DFT results

NbV5Mn6 [Cmmm] | r²SCAN | plasma frequency: 4.39 eV | rms Fermi velocity: 4.05 ×10⁵ m/s | resistivity times mean free path: 11.3 ×10⁻¹⁶ Ω m² | lowest plasma frequency: 4.31 eV | highest plasma frequency: 4.47 eV | resistivity times mean free path along best axis: 10.9 ×10⁻¹⁶ Ω m²
MoMnP [P-62m] | r²SCAN | plasma frequency: 2.12 eV | rms Fermi velocity: 2.27 ×10⁵ m/s | resistivity times mean free path: 26.0 ×10⁻¹⁶ Ω m² | lowest plasma frequency: 1.82 eV | highest plasma frequency: 2.62 eV | resistivity times mean free path along best axis: 17.6 ×10⁻¹⁶ Ω m²
CaLa2SbN [P4/mmm] | r²SCAN+rVV10 | plasma frequency: 4.39 eV | rms Fermi velocity: 5.45 ×10⁵ m/s | resistivity times mean free path: 14.6 ×10⁻¹⁶ Ω m² | lowest plasma frequency: 4.31 eV | highest plasma frequency: 4.54 eV | resistivity times mean free path along best axis: 14.0 ×10⁻¹⁶ Ω m²
Ca2YIn9 [P4/mmm] | r²SCAN | plasma frequency: 6.18 eV | rms Fermi velocity: 9.14 ×10⁵ m/s | resistivity times mean free path: 12.6 ×10⁻¹⁶ Ω m² | lowest plasma frequency: 6.01 eV | highest plasma frequency: 6.26 eV | resistivity times mean free path along best axis: 12.2 ×10⁻¹⁶ Ω m²
Li3Pb [Fm-3m] | r²SCAN | plasma frequency: 5.91 eV | rms Fermi velocity: 8.91 ×10⁵ m/s | resistivity times mean free path: 12.7 ×10⁻¹⁶ Ω m²
Ba3Mg7Ge4 [C2/m] | r²SCAN | plasma frequency: 1.91 eV | rms Fermi velocity: 3.32 ×10⁵ m/s | resistivity times mean free path: 49.1 ×10⁻¹⁶ Ω m² | lowest plasma frequency: 1.40 eV | highest plasma frequency: 2.31 eV | resistivity times mean free path along best axis: 36.3 ×10⁻¹⁶ Ω m²
SrNi2Cu [R3m] | r²SCAN | plasma frequency: 4.63 eV | rms Fermi velocity: 5.40 ×10⁵ m/s | resistivity times mean free path: 13.5 ×10⁻¹⁶ Ω m² | lowest plasma frequency: 2.94 eV | highest plasma frequency: 5.27 eV | resistivity times mean free path along best axis: 10.4 ×10⁻¹⁶ Ω m²
MoIr2Zn [P4/mmm] | r²SCAN | plasma frequency: 6.82 eV | rms Fermi velocity: 7.22 ×10⁵ m/s | resistivity times mean free path: 8.09 ×10⁻¹⁶ Ω m² | lowest plasma frequency: 6.23 eV | highest plasma frequency: 7.09 eV | resistivity times mean free path along best axis: 7.49 ×10⁻¹⁶ Ω m²
YScCTe [P-3m1] | r²SCAN | plasma frequency: 2.04 eV | rms Fermi velocity: 4.99 ×10⁵ m/s | resistivity times mean free path: 62.7 ×10⁻¹⁶ Ω m² | lowest plasma frequency: 0.88 eV | highest plasma frequency: 2.42 eV | resistivity times mean free path along best axis: 44.8 ×10⁻¹⁶ Ω m²
Li3MnV2Se6 [C2/m] | r²SCAN | plasma frequency: 1.44 eV | rms Fermi velocity: 2.54 ×10⁵ m/s | resistivity times mean free path: 63.3 ×10⁻¹⁶ Ω m² | lowest plasma frequency: 1.25 eV | highest plasma frequency: 1.55 eV | resistivity times mean free path along best axis: 54.1 ×10⁻¹⁶ Ω m²
Zr5Rh6In [Immm] | r²SCAN | plasma frequency: 3.17 eV | rms Fermi velocity: 3.19 ×10⁵ m/s | resistivity times mean free path: 17.0 ×10⁻¹⁶ Ω m² | lowest plasma frequency: 2.49 eV | highest plasma frequency: 4.14 eV | resistivity times mean free path along best axis: 10.9 ×10⁻¹⁶ Ω m²
Y2RhGa8 [P4/mmm] | r²SCAN | plasma frequency: 5.29 eV | rms Fermi velocity: 7.88 ×10⁵ m/s | resistivity times mean free path: 14.5 ×10⁻¹⁶ Ω m² | lowest plasma frequency: 3.77 eV | highest plasma frequency: 5.90 eV | resistivity times mean free path along best axis: 11.9 ×10⁻¹⁶ Ω m²
CaAuZn2Si [I4mm] | r²SCAN | plasma frequency: 5.79 eV | rms Fermi velocity: 9.28 ×10⁵ m/s | resistivity times mean free path: 14.0 ×10⁻¹⁶ Ω m² | lowest plasma frequency: 4.97 eV | highest plasma frequency: 7.16 eV | resistivity times mean free path along best axis: 10.4 ×10⁻¹⁶ Ω m²
CaZrB4 [P6/mmm] | r²SCAN | plasma frequency: 4.29 eV | rms Fermi velocity: 5.26 ×10⁵ m/s | resistivity times mean free path: 15.7 ×10⁻¹⁶ Ω m² | lowest plasma frequency: 3.66 eV | highest plasma frequency: 4.58 eV | resistivity times mean free path along best axis: 14.0 ×10⁻¹⁶ Ω m²
Sc5In2Bi2 [Cmce] | r²SCAN+rVV10 | plasma frequency: 1.22 eV | rms Fermi velocity: 1.53 ×10⁵ m/s | resistivity times mean free path: 58.0 ×10⁻¹⁶ Ω m² | lowest plasma frequency: 0.80 eV | highest plasma frequency: 1.44 eV | resistivity times mean free path along best axis: 41.8 ×10⁻¹⁶ Ω m²
CaMgRh [Pnma] | r²SCAN | plasma frequency: 3.61 eV | rms Fermi velocity: 5.39 ×10⁵ m/s | resistivity times mean free path: 21.8 ×10⁻¹⁶ Ω m² | lowest plasma frequency: 3.44 eV | highest plasma frequency: 3.85 eV | resistivity times mean free path along best axis: 19.1 ×10⁻¹⁶ Ω m²
TaNb6Ru [I4/mmm] | r²SCAN | plasma frequency: 6.05 eV | rms Fermi velocity: 5.48 ×10⁵ m/s | resistivity times mean free path: 7.99 ×10⁻¹⁶ Ω m² | lowest plasma frequency: 4.69 eV | highest plasma frequency: 6.62 eV | resistivity times mean free path along best axis: 6.71 ×10⁻¹⁶ Ω m²
Mn2CuSn2 [Pmma] | r²SCAN | plasma frequency: 2.84 eV | rms Fermi velocity: 3.79 ×10⁵ m/s | resistivity times mean free path: 25.2 ×10⁻¹⁶ Ω m² | lowest plasma frequency: 2.17 eV | highest plasma frequency: 3.47 eV | resistivity times mean free path along best axis: 19.3 ×10⁻¹⁶ Ω m²
Ca2Mg3In [R-3m] | r²SCAN | plasma frequency: 4.77 eV | rms Fermi velocity: 6.27 ×10⁵ m/s | resistivity times mean free path: 14.7 ×10⁻¹⁶ Ω m² | lowest plasma frequency: 4.42 eV | highest plasma frequency: 5.41 eV | resistivity times mean free path along best axis: 12.3 ×10⁻¹⁶ Ω m²
MnNi5Zn2 [I4/mmm] | r²SCAN | plasma frequency: 3.46 eV | rms Fermi velocity: 3.13 ×10⁵ m/s | resistivity times mean free path: 14.9 ×10⁻¹⁶ Ω m² | lowest plasma frequency: 2.82 eV | highest plasma frequency: 3.74 eV | resistivity times mean free path along best axis: 13.3 ×10⁻¹⁶ Ω m²
Y4ZnInAl2 [R-3m] | r²SCAN | plasma frequency: 3.28 eV | rms Fermi velocity: 5.09 ×10⁵ m/s | resistivity times mean free path: 25.6 ×10⁻¹⁶ Ω m² | lowest plasma frequency: 3.10 eV | highest plasma frequency: 3.37 eV | resistivity times mean free path along best axis: 24.1 ×10⁻¹⁶ Ω m²
I-type YbIr2Si2 | r²SCAN | plasma frequency: 3.96 eV | rms Fermi velocity: 3.92 ×10⁵ m/s | resistivity times mean free path: 15.6 ×10⁻¹⁶ Ω m² | lowest plasma frequency: 3.57 eV | highest plasma frequency: 4.64 eV | resistivity times mean free path along best axis: 11.6 ×10⁻¹⁶ Ω m²
AuAs [P42/mmc] | r²SCAN | plasma frequency: 3.94 eV | rms Fermi velocity: 9.16 ×10⁵ m/s | resistivity times mean free path: 30.4 ×10⁻¹⁶ Ω m² | lowest plasma frequency: 3.72 eV | highest plasma frequency: 4.36 eV | resistivity times mean free path along best axis: 26.5 ×10⁻¹⁶ Ω m²
Sc2SnP [Cmcm] | r²SCAN | plasma frequency: 2.92 eV | rms Fermi velocity: 4.22 ×10⁵ m/s | resistivity times mean free path: 26.4 ×10⁻¹⁶ Ω m² | lowest plasma frequency: 2.37 eV | highest plasma frequency: 3.74 eV | resistivity times mean free path along best axis: 16.0 ×10⁻¹⁶ Ω m²
MgIrIn [Pmmm] | r²SCAN | plasma frequency: 6.36 eV | rms Fermi velocity: 10.2 ×10⁵ m/s | resistivity times mean free path: 12.7 ×10⁻¹⁶ Ω m² | lowest plasma frequency: 5.44 eV | highest plasma frequency: 7.42 eV | resistivity times mean free path along best axis: 10.4 ×10⁻¹⁶ Ω m²
YCu6Ga4 [P-6m2] | r²SCAN | plasma frequency: 5.57 eV | rms Fermi velocity: 7.43 ×10⁵ m/s | resistivity times mean free path: 12.8 ×10⁻¹⁶ Ω m² | lowest plasma frequency: 5.20 eV | highest plasma frequency: 6.23 eV | resistivity times mean free path along best axis: 9.77 ×10⁻¹⁶ Ω m²
HfZrNbAu [P4mm] | r²SCAN | plasma frequency: 5.26 eV | rms Fermi velocity: 4.83 ×10⁵ m/s | resistivity times mean free path: 8.94 ×10⁻¹⁶ Ω m² | lowest plasma frequency: 4.56 eV | highest plasma frequency: 5.58 eV | resistivity times mean free path along best axis: 7.99 ×10⁻¹⁶ Ω m²
La2Ni4AgAs3 [P-4m2] | r²SCAN | plasma frequency: 3.24 eV | rms Fermi velocity: 3.90 ×10⁵ m/s | resistivity times mean free path: 19.7 ×10⁻¹⁶ Ω m² | lowest plasma frequency: 1.83 eV | highest plasma frequency: 3.75 eV | resistivity times mean free path along best axis: 14.9 ×10⁻¹⁶ Ω m²
Y2RhIrAl4 [Amm2] | r²SCAN | plasma frequency: 3.99 eV | rms Fermi velocity: 4.33 ×10⁵ m/s | resistivity times mean free path: 14.4 ×10⁻¹⁶ Ω m² | lowest plasma frequency: 3.43 eV | highest plasma frequency: 4.57 eV | resistivity times mean free path along best axis: 11.5 ×10⁻¹⁶ Ω m²
Pd6AuAl2 [Fmmm] | r²SCAN | plasma frequency: 6.10 eV | rms Fermi velocity: 8.01 ×10⁵ m/s | resistivity times mean free path: 11.2 ×10⁻¹⁶ Ω m² | lowest plasma frequency: 5.74 eV | highest plasma frequency: 6.49 eV | resistivity times mean free path along best axis: 10.3 ×10⁻¹⁶ Ω m²
ScRhIr2B [P4/mmm] | r²SCAN | plasma frequency: 3.83 eV | rms Fermi velocity: 3.92 ×10⁵ m/s | resistivity times mean free path: 13.6 ×10⁻¹⁶ Ω m² | lowest plasma frequency: 3.80 eV | highest plasma frequency: 3.84 eV | resistivity times mean free path along best axis: 13.4 ×10⁻¹⁶ Ω m²
CrNi9Sn2 [P4/mmm] | r²SCAN | plasma frequency: 2.25 eV | rms Fermi velocity: 1.91 ×10⁵ m/s | resistivity times mean free path: 22.0 ×10⁻¹⁶ Ω m² | lowest plasma frequency: 2.02 eV | highest plasma frequency: 2.35 eV | resistivity times mean free path along best axis: 20.0 ×10⁻¹⁶ Ω m²